DFT results

derived from Berry phases for the Born charges (r2SCAN+U) gives WO(PO4) in Pna21, No. 33 a largest principal value of Z*(W) of 7.10 e.
derived from Berry phases for the Born charges (r2SCAN+U) gives LuWO4 in P2/c a largest principal value of Z*(W) of 5.94 e.